[TASK] C-for-Si substitution in the near-interface region of the SiO2/4H-SiC(11-20) stack, 0.9 Å into the 4H-SiC from interface 1, at a site bonded to 3 C + 1 O (remark: one site in one model; the same calculation in HSE06 missed its lab check): effective U for charge state +1 = 0.56 eV, effective U for charge state 0 = 3.05 eV, effective U for charge state -1 = 0.51 eV
[HSE] Zn on Hf's site near the interface of amorphous HfO2 on amorphous InGaZn4O7, 1.1 Å into the amorphous HfO2 from interface 2, at a site bonded to 6 O (remark: one site in one model; involves a charge at which the stack's own anions bond to each other; not converged with the cell's size; this method missed its lab check): effective U for charge state -1 = -0.29 eV
[TASK] interstitial O near the interface of amorphous HfO2 on monolayer MoS2, 0.0 Å into the monolayer MoS2 from interface 2, bonded to 1 Hf + 1 S at charge 0, bonded to 1 Hf + 1 S at charge -2 (remark: one site in one model; includes a wider rearrangement of the stack; not converged with the cell's size; the same calculation in HSE06 missed its lab check): effective U for charge state -1 = 0.13 eV
[HSE] gallium vacancy near the heterointerface of pseudomorphic Al0.5Ga0.5N grown on GaN(0001), 4.1 Å into the Al0.5Ga0.5N from interface 1, the Ga face, (0001), of GaN against Al0.5Ga0.5N, at a site bonded to 4 N (remark: one site in one model; the defect moves or rebonds away from this site; not converged with the cell's size; this method missed its lab check): effective U for charge state +3 = 0.98 eV
[r²SCAN] O interstitial defect in the vicinity of the monoclinic HfO2(001)/a-SiO2 interface, 0.3 Å into the monoclinic HfO2 from interface 2, bonded to 2 O at charge +2, bonded to 2 Hf + 1 Si at charge -2 (remark: one site in one model; the defect moves or rebonds away from this site; its depth differs with its charge; the same calculation in HSE06 missed its lab check): effective U for charge state +1 = 1.32 eV, effective U for charge state 0 = 0.73 eV
[HSE] W on Si's site near the interface of SiO2 on Si(001) (model 3), 1.4 Å into the amorphous SiO2 from interface 2, at a site bonded to 4 O (remark: one site in one model; includes a wider rearrangement of the stack; this method missed its lab check): effective U for charge state 0 = 1.61 eV
[TASK] Ga on Si's site near the interface of Si3N4 on the polar faces of Al0.25Ga0.75N, 4.0 Å into the amorphous Si3N4 from interface 1, the metal face, (0001), of Al0.25Ga0.75N against Si3N4, at a site bonded to 4 N (remark: one site in one model; its rebonding leaves an atom further out short of a bond; involves a charge at which the stack's own anions bond to each other; the same calculation in HSE06 missed its lab check): effective U for charge state 0 = 0.55 eV
[HISS] interstitial H near the interface of HfO2 on GaN(0001), 1.1 Å into the amorphous HfO2 from interface 1, the Ga face, (0001), of GaN against HfO2, bonded to 1 O at charge +1, bonded to 1 Ga + 1 Hf at charge -1 (remark: one site in one model; the H stays a proton, with its electrons on the stack's own atoms; its depth differs with its charge; the same calculation in HSE06 missed its lab check): effective U for charge state 0 = -3.83 eV
[HISS] interstitial Si near the interface of HfO2/SiO2 on Si(001), 2.2 Å into the amorphous SiO2 from interface 2, the first interface of SiO2 with HfO2, bonded to 4 O at charge +2, bonded to 2 O at charge 0 (remark: one site in one model; includes a wider rearrangement of the stack; the defect moves or rebonds away from this site; not converged with the cell's size; its depth differs with its charge; the same calculation in HSE06 missed its lab check): effective U for charge state +1 = -0.77 eV
[TASK] zinc on the hafnium site near the interface of a-HfO2 on a-InGa3Zn2O8, 0.9 Å into the amorphous HfO2 from interface 2, at a site bonded to 6 O (remark: one site in one model; includes a wider rearrangement of the stack; involves a charge at which the stack's own anions bond to each other; not converged with the cell's size; the same calculation in HSE06 missed its lab check): effective U for charge state +1 = 0.00 eV, effective U for charge state 0 = 1.01 eV